{"compound": "amorphous gallium zinc oxide with an atomic Ga:Zn ratio of 2:1", "system": "O atom (bonded to 1 Ga and 2 Zn at 1.81 to 2.02 Å), non-defective cell, melt-quench realization 4", "method": "r²SCAN", "remark": "such values missed their lab check; a learned potential made the glass", "¹⁷O quadrupolar coupling constant C_Q [MHz]": 5.28, "quadrupolar asymmetry": 0.38}
{"compound": "clean Si₀.₅Ge₀.₅(001)-2×1", "system": "band of the Si-H stretch of SiH bonded to two Ge and Si (one mode per cell) at the reacting site after the step SiH3CH3(g) → SiH2CH3* + H* (at the two atoms of one dimer (bare Si and bare Si)), simulation cell of 2.5 nm²", "method": "PBEsol", "remark": "the product may have lower forms", "harmonic frequency [1/cm]": 2081}
{"compound": "pristine β-Ga₂O₃(010)", "system": "surface Ga atom (bonded to 3 O, and to Cl of the adsorbate; level with the adsorbate-free surface's top heavy atom; one of 3 alike) beside reacted SiH2Cl2 (split into SiH2 (on O) and 2 × Cl (on Ga)), θ = 0.73 nm⁻²", "method": "r2SCAN ΔSCF on r2SCAN+rVV10 geometries", "remark": "its lab check passed, but had no case like this; the surface is metastable, as it has a lower form; other products may be lower", "binding energy offset of the gallium 2p3/2 photoemission peak from the substrate's own peak [eV]": 0.68, "initial-state contribution to the substrate-referenced gallium 2p3/2 binding-energy shift [eV]": 0.67, "relaxation contribution to the Ga 2p3/2 chemical shift with respect to the substrate peak [eV]": 0.01}
{"compound": "HfO2", "space_group": "Pca21", "system": "Ta on Hf's site next to interstitial H, charge -1, spin 1/2, about C1 symmetry, nucleus: O with 3 Hf at 2.08 to 2.45 Å, 1 H at 2.09 Å and 1 Ta at 2.20 Å, 2.2 Å from the atom with the most spin", "method": "HSE06", "remark": "the electron may be partly the host's own", "¹⁷O principal hyperfine coupling constant (smallest in magnitude) [MHz]": 3.38, "¹⁷O principal hyperfine coupling constant (middle by magnitude) [MHz]": 5.95, "largest-magnitude principal value of the ¹⁷O hyperfine tensor [MHz]": -8.24, "core spin-polarisation contribution to A_iso(¹⁷O) [MHz]": 1.59}
{"compound": "amorphous In-Ga oxide (In:Ga = 1:2)", "system": "Ga atom (bonded to 6 O at 1.88 to 2.20 Å), defect-free, quenched sample 7", "method": "r²SCAN", "remark": "such values missed their lab check; a learned potential made the glass", "nuclear quadrupole coupling constant C_Q of ⁷¹Ga [MHz]": 14.8, "quadrupolar asymmetry": 0.62}
{"compound": "tetragonal Al₃Ti", "space_group": "I4/mmm", "system": "S interstitial migration, direction of highest diffusivity, in the (001) plane, exposed to S₂ at 1 bar, treated as a dilute solid solution with no compound precipitation", "method": "r2SCAN+rVV10 + harmonic transition-state theory on rescaled r2SCAN geometries and vibrations", "remark": "not checked against measurements; one saddle of the network is mostly a move of host atoms, with an assumed prefactor", "base-10 logarithm of the permeability in atoms per meter per second at 100 °C": -8.8, "base-10 logarithm of the permeability in atoms per meter per second at 400 °C": 2.7, "base-10 logarithm of the permeability in atoms per meter per second at 800 °C": 8.1}
{"compound": "amorphous InGaZnO_x (In/Ga/Zn molar ratio 2/3/1)", "system": "O atom (bonded to 2 In and 2 Ga; 3.27 Å from the defect) at an O vacancy (charge +2; the missing O was bonded to 1 In and 2 Ga; nearest metals Ga at 2.3 Å, Ga at 2.4 Å, In at 2.6 Å, Zn at 2.8 Å and Ga at 3.1 Å)", "method": "r²SCAN", "remark": "not checked against measurements; a learned potential made the glass; includes a lasting rearrangement of the glass; without the cell's charged background, about 0.2 eV higher per unit of positive charge; with the core hole its sign may differ", "initial-state O 1s core-level binding energy shift relative to the O average in the defect-free film [eV]": 0.14, "O 1s binding energy shift in the initial-state approximation, relative to the same atom without the defect [eV]": 0.06}
{"compound": "product complex (PC) for the ligand exchange SnCl₄(g) + Ga(CH₃)₃(g) → Sn(CH₃)Cl₃(g) + Ga(CH₃)₂Cl(g)", "system": "multiplicity: singlet", "method": "ωB97X-D3(BJ)", "gallium–chlorine distance for the bond that the reaction forms [angstrom]": 2.27, "Mayer bond order of the new Ga–Cl bond made by the reaction": 0.70}
{"compound": "GaAs", "system": "Ir_Ga center, charge 0, spin 1, about Cs symmetry, nucleus: Ga with 4 As at 2.45 to 2.46 Å, 4.01 Å from the atom with the most spin, mean of 2 alike", "method": "PBEsol on HSE06 geometries", "remark": "the ground state is unsure; the isotropic part lacks core polarization", "isotropic hyperfine parameter a(⁶⁹Ga) [MHz]": 55.6, "axial hyperfine coupling constant b of ⁶⁹Ga (with A∥ = a + 2b) [MHz]": 2.73}
{"compound": "cubic Y2O3", "space_group": "Ia-3", "system": "interstitial Ti, in the lowest form on its migration path", "method": "PBEsol", "remark": "not checked against measurements", "ΔV_rel (q = +2, E_F = E_V) [Å³]": 9.1, "relaxation volume of the defect with charge +2, electron chemical potential at the CBM [Å³]": 17.3}
{"compound": "cyclo[CH₂CH₂CH₂CH₂CH₂](ads) → cyclo[CH₂CH₂CH₂CH₂CH](ads) + H(ads) on Al-terminated ZrAl₃(110) (D0_23 structure)", "method": "RPBE//rev-vdW-DF2", "remark": "the reactant is unbound in this method, so this means little", "transition-state energy relative to the adsorbed reactant [eV]": 1.43}
{"compound": "cubic VN", "space_group": "Fm3̄m", "system": "under uniaxial tension along [110], all other stress components relaxed", "method": "r²SCAN", "remark": "in r2SCAN the structure is unstable, or nearly so, even before it's strained", "true stress at 15% tensile strain [GPa]": 32.2, "true stress at 17.5% tensile strain [GPa]": 37.8, "true stress at 20% tensile strain [GPa]": 42.8, "true stress at 22.5% tensile strain [GPa]": 46.9, "true stress at 25% tensile strain [GPa]": 50.2, "true stress at 27.5% tensile strain [GPa]": 52.7}
{"compound": "wurtzite AlN", "space_group": "P63mc", "system": "Zr on Al's site next to interstitial H, charge +1, spin 1/2, about Cs symmetry, nucleus: Zr with 5 N at 2.04 to 2.90 Å and 1 H at 2.09 Å, part of the defect, 2.09 Å from the atom with the most spin", "method": "PBEsol on HSE06 geometries", "remark": "this charge is never the stable one", "local spin population from Voronoi analysis [electrons]": 0.025}
{"compound": "Ge(111) with a monolayer of H (one on each outermost Ge atom)", "system": "etch step (*Ge)SiBr3 → *GeBr + SiBr2(g) (SiBr2 leaving), in-plane cell area of 1.25 nm²", "method": "HSE06-D3(BJ)//r2SCAN+rVV10", "remark": "its k-points omit Γ, so the gap may be too wide", "calculated thin-slab energy gap before the reaction step, taking surface states into account [eV]": 1.82, "HOMO level of the slab before the etch step (E_vac = 0) [eV]": -5.15, "lowest unoccupied level of the slab relative to the vacuum level before reaction [eV]": -3.33, "calculated thin-slab band gap including surface states after the reaction step and removal of any gaseous product [eV]": 1.82, "highest occupied orbital energy ε_HOMO of the slab relative to E_vac (post-step, any volatile product removed) [eV]": -5.16, "lowest unoccupied eigenvalue of the reacted slab, referenced to the vacuum level, with no gas-phase products present [eV]": -3.34}
{"compound": "reaction Mo((CH3)3CN)2Cl2* → Mo(CH3C(CH2)(CH3)N)((CH3)3CN)Cl2* + H* on Mo(110) precovered with 9.1 CO per nm²", "system": "A = 1.75 nm²", "method": "r2SCAN+rVV10//rev-vdW-DF2", "remark": "the same calculation in rev-vdW-DF2 missed its lab check on clean surfaces' barriers; the surface itself rearranges; the layer rearranges into a higher form than its reference, and a lower one may exist", "change in transition-state energy from the clean surface, with both energies relative to the gas [eV]": 3.20}
{"compound": "α-cristobalite SiO₂(101) with single silanols (one OH per surface Si) at 4.9 per nm²", "system": "reaction O-WF5* + AlMe3 → O-WMeF4* + AlMe2F (ligand swap with a co-reactant; following O-H* + WF6 → O-WF5* + HF; the grafted W is bonded to one O of the surface), surface supercell of 1.63 nm²", "method": "HSE06-D3(BJ)//r2SCAN+rVV10", "remark": "not checked against measurements", "adsorption energy before reaction (negative if bound) [eV]": -1.08, "energy of reaction between isolated reactants and isolated products [eV]": -0.42, "ΔE_rxn from the separated reactants to the adsorbed products, prior to desorption [eV]": -0.59, "ΔE_des of the gaseous product [eV]": 0.17}
{"compound": "CH₂CH(CH₂)N surface species on a NiAl(100) slab with aluminum termination", "method": "rev-vdW-DF2", "remark": "this method missed its lab check", "ΔE_f (vs. CH₄(g), NH₃(g), H₂(g)) [eV]": 0.93}
{"compound": "reaction Rh(MeCp)(chd)* → Rh(cyclo[C(CH2)CHCHCHCH])(chd)* + H* on Rh(111) precovered with 5.7 NH per nm²", "system": "1.57 nm² cell, chd: 1,3-cyclohexadiene", "method": "harmonic transition-state theory on RPBE//rev-vdW-DF2", "remark": "the barrier may be far too high, as the path may not begin at the reactant's lowest pose; any barrier to entering the layer is left out; may be too fast, as any rise to the separated fragments isn't counted", "log10 of the reactive sticking coefficient at 300 °C, neglecting site blocking by the layer": -24.1}
{"compound": "zinc blende AlN co-doped with 16.7% Be and 16.7% Zr on the cation sites", "system": "cell and ions relaxed to zero stress, single Al₃₂Be₈Zr₈N₄₈ SQS cell", "method": "PBEsol", "remark": "not checked against measurements; sensitive to the k-mesh or electronic state", "energy relative to the wurtzite phase [meV per formula unit]": 59.5}
{"compound": "formation of [Cr(SO₄)₂(H₂O)₄]⁻ and H₂O from aqueous [Cr(SO₄)(H₂O)₅]⁺ and SO₄²⁻", "system": "ligand, in any protonation state: sulfate", "method": "ωB97M-V/C-PCM//B3LYP-D4 with no outer waters", "remark": "the same calculation in ωB97M-V/SMD missed its lab check", "log10 of the complex formation constant at 25 °C": 23.1}
{"compound": "wurtzite GaN", "space_group": "P63mc", "system": "As on N's site next to Li on Ga's site, in its lowest form at each charge", "method": "HSE06", "remark": "not checked against measurements", "formation enthalpy change ΔH_f of the defect (q = -2, E_F = E_VBM) at -1.5% hydrostatic volumetric strain [meV]": 302, "formation enthalpy change ΔH_f of the defect (q = -2, E_F = E_VBM) at +1.5% hydrostatic volumetric strain [meV]": -304, "formation energy at -2% (001) biaxial strain relative to the unstrained crystal, charge state -2, Fermi level at the valence band maximum [meV]": 494, "formation energy at +2% (001) biaxial strain relative to the unstrained crystal, charge state -2, Fermi level at the valence band maximum [meV]": -860, "E_form(ε = -1%) − E_form(ε = 0), uniaxial σ ∥ [100], q = -2, E_F = E_V, lowest-energy orientation [meV]": 13, "E_form(ε = +1%) − E_form(ε = 0), uniaxial σ ∥ [100], q = -2, E_F = E_V, lowest-energy orientation [meV]": -170}
{"compound": "the reaction Co(tmeda)(C2H4)* → Co(tmeda)* + C2H4* on Co(0001)", "system": "tmeda: tetramethylethylenediamine", "method": "r2SCAN+rVV10//rev-vdW-DF2", "remark": "the same calculation in rev-vdW-DF2 missed its lab check; its magnetic state may differ from rev-vdW-DF2's; the top lies below the separated reactants or products", "transition-state energy relative to the adsorbed reactant [eV]": -0.07}
{"compound": "the first transition state in the aqueous cleavage of the Si-O bond of Si(OH)2F-OSi(OH)3 (a cluster model of SiO2) by F⁻", "system": "2 further explicit waters, etchant at 1 mol/L, associative path; at this point: Si-F forms", "method": "B3LYP-D4/C-PCM", "d(Si–O) for the bond to the leaving group [angstrom]": 1.621, "abs(ν_imag) [1/cm]": 185, "bond-forming Si–F distance [angstrom]": 2.266, "entering group–reaction centre–leaving group angle [deg]": 86}
{"compound": "alpha-quartz GeO₂", "space_group": "P3₁21", "system": "Vac_Ge center, μ_tot(q = -3) = 1 μB, μ_tot(q = -4) = 0 μB", "method": "DD-r2SCAN", "remark": "one charge is never the lowest (negative U); an unsure charge correction", "transition level ε(3-/4-) measured from the VBM [eV]": 5.72, "transition level ε(3-/4-) measured down from the CBM [eV]": 2.10}
{"compound": "monoclinic ZrO₂", "space_group": "P2₁/c", "system": "nearest-neighbor Ca_Zr–Si_Zr pair, -1 charge state, S = 1/2, symmetry close to C1", "method": "HSE06", "remark": "this charge is never the stable one", "N↑ − N↓ summed over all Ca atoms [electrons]": 0.01, "N↑ − N↓ summed over all O atoms [electrons]": 1.02, "N↑ − N↓ summed over all Si atoms [electrons]": 0.00, "N↑ − N↓ summed over all Zr atoms [electrons]": -0.02}
{"compound": "tetragonal TiSrO₃", "system": "Pd_Ti center, μ_tot(q = 0) = 0 μB, μ_tot(q = -1) = 1 μB", "method": "r²SCAN", "remark": "depends on the cell's size; may include a distortion of the host itself", "ΔQ in the one-dimensional configuration coordinate diagram (0/-1) [amu^½ Å]": 1.88, "max. atomic displacement, 0/-1 [angstrom]": 0.17}
{"compound": "CH₂(ads) → CH(ads) + H(ads) on Al/Cu-terminated η2-CuAl(001) in the b < c < a axis setting", "method": "optB88-vdW//rev-vdW-DF2", "remark": "not checked against measurements", "reaction energy E_rxn, non-interacting separate adsorbates [eV]": 0.49}
{"compound": "fluorine incorporated in place of oxygen in an amorphous Ga-Zn-O network (Ga-to-Zn ratio of 5 to 1)", "system": "O position with first-shell Ga at 1.84, 1.88, 1.90 Å in the undefected host, E_F at the CB minimum, (1/2)F₂ and (1/2)O₂ as energy references", "method": "DD-PBE0", "remark": "a learned potential made the glass; not checked against measurements; one site in one model; includes a lasting rearrangement of the glass", "formation energy at charge -1 [eV]": -0.20}
{"compound": "Si(100) (2×1) surface with two H per dimer, one on each dimer atom", "system": "reaction Si-H* + Mn(iPr-amd)2 → Si-Mn(iPr-amd)* + HiPr-amd (ligand exchange on a hydrogen-ended surface; iPr-amd = N,N'-diisopropylacetamidinato), surface supercell of 1.18 nm²", "method": "RPBE//r2SCAN+rVV10", "remark": "not checked against measurements", "adsorption energy before reaction (negative if bound) [eV]": 1.82, "energy of reaction between isolated reactants and isolated products [eV]": 0.92, "E(separated products, best site found) − E(separated reactants) [eV]": 0.51, "ΔE_rxn from the separated reactants to the adsorbed products, prior to desorption [eV]": 1.70, "ΔE_des of the gaseous product [eV]": -0.78}
{"compound": "H₃O⁺-assisted cleavage of the Si–N bond by HF in water for the Si(NH₂)₃-N(CH₃)SiH₃ cluster model of SiCN", "system": "associative reaction path, 1 M etchant as a preformed complex, 3 added explicit waters", "method": "LC-ωPBE-D3(BJ)/SMD//B3LYP-D4", "remark": "this method missed its lab check", "Gibbs energy of the Si–F bond-forming transition state TS4 referenced to infinitely separated reactants at 25 °C [kJ/mol]": -82.3, "ΔG of adduct intermediate IM4 with respect to the separate reactants at 25 °C [kJ/mol]": -156.2, "relative free energy of the H-transfer TS6 with respect to the isolated reactants at 25 °C [kJ/mol]": -124.5, "Gibbs energy at 25 °C of the sixth reaction intermediate (adduct) minus that of the separated reactants [kJ/mol]": -132.6, "Gibbs energy of the seventh transition state relative to the separated reactants, Si-N breaks, 25 °C [kJ/mol]": -110.7}
{"compound": "polar orthorhombic (Pca21) HfO2 with Ti on 12.5% of the cation sites", "system": "(111) film at -2% biaxial strain, one quasi-random Hf28Ti4O64 cell, uniform polarization reversal with oxygen crossing the cation planes, through Pbcm", "method": "PBEsol", "remark": "the same calculation in r2SCAN+rVV10 missed its lab check; real films switch at far lower fields", "intrinsic coercive field from max. dE/dP along the path, forward switching [MV/cm]": 15.2, "intrinsic coercive field for backward switching, from the steepest slope of the energy path [MV/cm]": 14.6}
{"compound": "amorphous Ga-Zn oxide (Ga:Zn = 1:2)", "system": "O atom (bonded to 1 Ga and 3 Zn; 3.42 Å from the defect) at an O vacancy with one H 4.0 Å away (charge -1; as H on metal; the missing O was bonded to 1 Ga and 2 Zn; the metals nearest to the vacant site are Zn at 1.4 Å, Zn at 1.7 Å, Ga at 2.1 Å, Ga at 3.1 Å and Zn at 3.2 Å)", "method": "r²SCAN", "remark": "such values missed their lab check; a learned potential made the glass; metals trap two of the electrons, and in HSE06 such forms are almost never as stable as charge +1", "¹⁷O quadrupolar coupling constant C_Q [MHz]": -3.81, "quadrupolar asymmetry": 0.48}